First-principles data

| formula | system | method | remark | result |
|---|---|---|---|---|
| CCC adsorbed on Si-terminated PtSi(011) (axes b < a < c) | - | rev-vdW-DF2 | this method missed its lab check; the surface itself rearranges | E_form using CH4 gas and H2 gas as references 6.60 eV |
| C on Si's site near the interface of nitrided SiO2 on 4H-SiC(11-20) | 0.9 Å into the 4H-SiC from interface 2, at a site bonded to 1 C + 2 N + 1 O, Fermi level at the VBM of 4H-SiC, against graphite and Si | DFT (r2SCAN) | one site in one model; not checked against measurements | defect formation energy E_f for q = +1 5.67 eV; defect formation energy E_f for q = 0 5.43 eV; defect formation energy E_f for q = -1 8.44 eV; defect formation energy E_f for q = -2 11.88 eV |
| one N atom replacing one O atom in a-InGaZnO4 at a reduced density of 5.24 g/cm³ | O site originally coordinated by Ga (1.82 Å), Zn (1.90 Å) and In (2.11 Å), EF at the CBM, referenced to ½N2 and ½O2 | DFT (r2SCAN) | a learned potential made the glass; not checked against measurements, and a related check on crystals missed; a single hole may be bound too weakly; one site in one model | E^f (q = 0) 4.57 eV |
| C2H5* on Si-terminated C54-TiSi2(111) | - | rev-vdW-DF2 | this method missed its lab check | E_form using CH4 gas and H2 gas as references 0.87 eV |
| O vacancy filled by one H in amorphous In-Ga-Zn oxide, In:Ga:Zn atomic ratio 4:1:1 | mean over sites, EF = Ec, versus ½O2 and ½H2 | hybrid DFT (HSE06) | a learned potential made the glass; not checked against measurements | E^f (q = +1) 2.92 eV |
| N-for-O substitution in amorphous In-Ga oxide with 2 In to every 1 Ga | fourfold oxygen site, In–O bonds of 2.12, 2.15, 2.24 and 2.26 Å before substitution, εF at the CBM, ½N2 and ½O2 as references | hybrid DFT (HSE06) | a learned potential made the glass; not checked against measurements, and a related check on crystals missed; a single hole may be bound too weakly; one site in one model | E^f (q = 0) 4.42 eV |
| adsorbed CH2C on Al/Rh-terminated RhAl(110) | - | optB88-vdW//rev-vdW-DF2 | the same calculation in rev-vdW-DF2 missed its lab check | E_form using CH4 gas and H2 gas as references 2.64 eV |
| N-for-O substitution in amorphous Ga-Zn oxide with 1 Ga to every 1 Zn | O site, pre-defect bonds 1.83/1.88 Å to Ga and 1.99 Å to Zn, EF = EC, vs. ½N2 and ½O2 | DD-PBE0 | a learned potential made the glass; not checked against measurements, and a related check on crystals missed; a single hole may be bound too weakly; one site in one model | E^f (q = 0) 4.35 eV |